Crystal & Case & Functional & Remark & Result \\
\hline
adsorbate-free Ta(110) & C atom (in CO; bonded to O, and to 3 Ta of the surface) of the adsorbed product of the step Ru(dmbd)(CO)3 → Ru(dmbd)(CO)2* + CO* (dmbd = 2,3-dimethylbutadiene), coverage 0.81 per nm² & r2SCAN ΔSCF on r2SCAN+rVV10 geometries & not checked against measurements; the product may have lower forms & initial-state part of the C 1s shift (relative to C bonded to O and Ru in gaseous Ru(dmbd)(CO)3, after adding the adsorbate-free surface's work function) -0.77 eV \\
monoclinic hafnium dioxide & C at the O position neighboring Ba at the Hf position, charge +2, on the O site with 3 Hf at 2.04 to 2.14 Å, atom: C with 2 O at 1.30 to 1.33 Å and 2 Hf at 2.39 to 2.65 Å, part of the defect & r2SCAN ΔSCF & such values missed their lab check & initial-state part of the C 1s shift (relative to interstitial C at charge +4) -2.76 eV \\